Computed values

Within vdW-DF-cx, Pt3Au [Pm-3m] (remark: doubtful) is found to have a density of states within about 0.4 eV of the Fermi level of 1.135 states/eV per atom.